Calculated properties

According to RPBE//rev-vdW-DF2, *AlH3Cl → *AlH2Cl + *H over Ir(111) (remark: this method puts whole depositions too far uphill; a bond is so stretched that an adsorbate may be little more than its pieces) has a reaction energy (each species adsorbed separately) of 0.02 eV. At the RPBE//rev-vdW-DF2 level, loss of a C atom from CCHCHCH(C)O* to the Ru(10-11) surface, leaving CCHCHCHO* + C* (remark: not checked against measurements) shows a reaction energy (each species adsorbed separately) of -1.09 eV. According to optB88-vdW//rev-vdW-DF2, *Al(CH3)Cl2 → *Al(CH3)Cl + *Cl over Cu(111) (remark: this method puts whole depositions too far uphill) has a reaction energy (each species adsorbed separately) of 0.26 eV. At the r2SCAN+rVV10//rev-vdW-DF2 level, the reaction CH2NH* → CH2* + NH* on Al-terminated Al3Ta(110) (remark: not checked against measurements) shows a reaction energy (each species adsorbed separately) of -0.95 eV.